Calculated properties

Formula & Symmetry & Method & Remark & Formation enthalpy [eV per atom] \\
\hline
ordered TiNbSe$_{0.25}$S$_{0.75}$ & I4mm & r²SCAN+D3(BJ) & - & -1.0 \\
Hg$_{5}$Cu & P4/mmm & HSE06 & - & 0.1 \\
ordered Na$_{0.5}$Li$_{0.5}$InO$_{2}$ & I$\bar{4}$ & LDA & doubtful: it includes the strain energy of another functional's geometry & -1.8 \\
MgCdZnWO$_{6}$ & R3 & HSE06 & doubtful: it includes the strain energy of another functional's geometry & -1.9 \\
K$_{2}$TiCl$_{2}$I$_{4}$ & C2/m & HSE06 & - & -1.5 \\
ordered Rb$_{3}$Au$_{2}$Br$_{0.5}$Cl$_{0.5}$ & I4/mmm & r²SCAN+D4 & doubtful: it includes the strain energy of another functional's geometry & -0.9 \\
Ga$_{3}$AlNSbAs$_{2}$ & Pm & SOGGA11 & - & -0.1 \\
ordered ScTe$_{0.5}$Se$_{0.5}$ & P6$_{3}$/mmc & SCAN & - & -1.6 \\